Calculated properties

Calculations on Ni2ZnPb (Fm-3m) (constrained to the Ni2ZnGe lattice) with DFT (r2SCAN) yield a mean density of states in a window of roughly ±0.2 eV centred on EF of 0.352 states/eV per atom, a Fermi-surface average of vF of 8.709 10⁵ m/s and a maximum local spin moment of 0.000 Bohr magnetons.

Calculations on Zr2Ge2PI (P4mm) with rev-vdW-DF2 (remark: doubtful) yield a mean density of states in a window of roughly ±0.2 eV centred on EF of 0.220 states/eV per atom.

With PBE+SOC, we obtain for MgGePBi (R3m) (+0.8% [1-100] uniaxial strain) (remark: doubtful) a mean density of states in a window of roughly ±0.2 eV centred on EF of 0.383 states/eV per atom.

Calculations on fluorite-type Al2Cu (Fm-3m) with DFT (LDA) yield a mean density of states in a window of roughly ±0.2 eV centred on EF of 0.277 states/eV per atom and a Fermi-surface average of vF of 11.48 10⁵ m/s.

With DFT-PBEsol, we obtain for SnPbGe2 (Pmn21) (-1% (001) biaxial strain) a mean density of states in a window of roughly ±0.2 eV centred on EF of 0.118 states/eV per atom, a strain-induced change in total energy of 1.200 meV atom⁻¹ and a mean in-plane stress σ∥ (positive = tensile) of -0.683 GPa.

With WC+SOC, we obtain for ordered Ta0.5Nb0.5C (P4/mmm) (+1.5% [110] uniaxial strain) a mean density of states in a window of roughly ±0.2 eV centred on EF of 0.345 states/eV per atom and a Fermi-surface average of vF of 8.331 10⁵ m/s.

With DFT-PBE, we obtain for CsCl-type LiPd (Pm-3m) a mean density of states in a window of roughly ±0.2 eV centred on EF of 0.333 states/eV per atom.

With PBE+D3(BJ), we obtain for Sb2AlAs3 (I-4m2) a mean density of states in a window of roughly ±0.2 eV centred on EF of 0.302 states/eV per atom.

With DFT-PBEsol, we obtain for RuCu2Al6 (I4/mmm) (under biaxial strain of +3% in the (001) plane, other dimensions fixed) a mean density of states in a window of roughly ±0.2 eV centred on EF of 0.429 states/eV per atom and a mean in-plane stress σ∥ (positive = tensile) of 6.309 GPa.

With rSCAN, we obtain for WC-type NbN (P-6m2) a mean density of states in a window of roughly ±0.2 eV centred on EF of 0.087 states/eV per atom.

With DFT-PBE, we obtain for Cu6SnGe (Pmm2) (+3% uniaxial strain along [001], other dimensions held) a mean density of states in a window of roughly ±0.2 eV centred on EF of 0.294 states/eV per atom and a uniaxial normal stress (compression negative) of 3.792 GPa.

Calculations on K2PdAgF6 (Fm-3m) with vdW-DF-cx yield a mean density of states in a window of roughly ±0.2 eV centred on EF of 0.374 states/eV per atom.